Calculated properties

formula	case	method	remark	ΔE_ads (negative means binding) [eV]
SiMe3F adsorbed on bare α-Al2O3(0001)	intact molecule, surface coverage 0.73 nm^-2	RPBE-D3//r2SCAN+rVV10	not checked against measurements; at best metastable, as a reacted form is lower in r2SCAN+rVV10	-1.23
InMe3 adsorbed on amorphous SiO2 with 2.1 OSiMe3 and 2.1 OH per nm²	intact molecule, surface coverage 0.69 nm^-2	rev-vdW-DF2//r2SCAN+rVV10	not checked against measurements; distant slab atoms move, so it may depend on the cell's size; one small patch, and a learned potential made the glass; the surface is metastable, as it has a lower form	-0.67